{"compound": "HfZrTiN3 (0 1 0) surface", "space_group": "Imm2, no. 44", "system": "9.0 Å film", "method": "DFT (PBE)", "E_vac − E_F [eV]": 2.33}
{"compound": "CaMgSi", "system": "(11-20) film, about 9 Å thick (on the ordered crystal's own axes), with Cd for the outermost Mg", "method": "DFT (PBEsol)", "E_vac − E_F [eV]": 4.05}
{"compound": "Pd4ZnAl (1 0 0) surface", "space_group": "Pmn21, no. 31", "system": "8.1 Å film", "method": "DFT (PBE)", "E_vac − E_F [eV]": 4.50}
{"compound": "TiN (0 0 1) surface", "system": "8.4 Å film", "method": "WC", "E_vac − E_F [eV]": 2.80, "expt.": "TiN (Fm-3m): work function = 3.74 eV (approximate value)"}
{"compound": "TaNbP2", "space_group": "Cm", "system": "(010) surface, 8.3 Å film", "method": "DFT (PBEsol)", "E_vac − E_F [eV]": 4.71}
{"compound": "FeCo4 (1 1 0) surface", "space_group": "I4/mmm, no. 139", "system": "7.1 Å film", "method": "DFT (PBE)", "E_vac − E_F [eV]": 4.53}
{"compound": "AuSn2Sb2", "space_group": "Aea2", "system": "(100) surface, 6.6 Å film", "method": "DFT (PBE)", "E_vac − E_F [eV]": 4.09}
{"compound": "NaIn", "space_group": "Fd-3m", "system": "(001) surface, 9.3 Å film", "method": "DFT-LDA", "E_vac − E_F [eV]": 3.19}
{"compound": "ZrSnSe4", "space_group": "P2/m, no. 10", "system": "sheet, 2 layers", "method": "DFT (PBEsol)", "E_vac − E_F [eV]": 5.85}
{"compound": "CoAg", "system": "(11-20) film, about 8 Å thick", "method": "DFT (PBEsol)", "E_vac − E_F [eV]": 4.29}
{"compound": "ordered NiGe0.5Si0.5 (0 1 0) surface", "space_group": "Pmn21, no. 31", "system": "5.2 Å film", "method": "DFT (PBEsol)", "E_vac − E_F [eV]": 4.72}
{"compound": "CaNiZnP2 (1 0 0) surface", "space_group": "I-4m2, no. 119", "system": "3.9 Å film", "method": "r2SCAN meta-GGA", "E_vac − E_F [eV]": 4.35}
{"compound": "NiCu2Al (1 1 0) surface", "space_group": "F-43m, no. 216", "system": "6.0 Å film", "method": "DFT (PBEsol)", "E_vac − E_F [eV]": 4.92}
{"compound": "NbRh (1 1 0) surface", "space_group": "P4/mmm, no. 123", "system": "10.0 Å film", "method": "optB88-vdW", "E_vac − E_F [eV]": 4.55}
{"compound": "BaSi2", "space_group": "P6/mmm", "system": "(11-20) surface, 8.2 Å film", "method": "DFT (PBE)", "E_vac − E_F [eV]": 2.79}
{"compound": "LiZrTa", "space_group": "P63/mmc", "system": "(10-10) surface, 16.5 Å film", "method": "optB88-vdW", "E_vac − E_F [eV]": 3.04}
{"compound": "CoNi2Si6", "space_group": "I4/mmm", "system": "(100) surface, 3.8 Å film", "method": "DFT (PBE)", "E_vac − E_F [eV]": 4.63}
{"compound": "β-GaCo (1 1 0) surface", "system": "4.1 Å film", "method": "DFT (PBEsol)", "E_vac − E_F [eV]": 4.83}
{"compound": "GeIn2Te4", "system": "neutral indium antisite on the germanium site in a sheet, 28-atom cell", "method": "DFT (PBEsol)", "E_vac − E_F [eV]": 5.05}
{"compound": "SrLa", "system": "(11-20) film, about 12 Å thick, with Ba for the outermost Sr", "method": "DFT (PBEsol)", "E_vac − E_F [eV]": 2.35}
{"compound": "TiVN2 (1 1 0) surface", "space_group": "P4/mmm, no. 123", "system": "4.1 Å film", "method": "DFT-LDA", "E_vac − E_F [eV]": 3.58}
{"compound": "Ru2Pt2NiAl5 (1 1 0) surface", "space_group": "P4mm, no. 99", "system": "6.5 Å film", "method": "DFT (PBEsol)", "E_vac − E_F [eV]": 4.67}
{"compound": "ordered PtGe0.5Si0.5", "system": "(001) film, about 11 Å thick (on the ordered crystal's own axes), with C for the outermost Si", "method": "DFT (PBEsol)", "E_vac − E_F [eV]": 4.56}
{"compound": "NbSiC2", "space_group": "R3m", "system": "(11-20) surface, 9.6 Å film", "method": "DFT (PBEsol)", "E_vac − E_F [eV]": 4.00}